Calculations on the (010) surface of Sr2Ir2CuSi3 (Amm2) (6.3 Å film) with HSE (remark: doubtful: it includes the strain energy of another functional's geometry) yield a specific surface energy of 1.36 J/m2.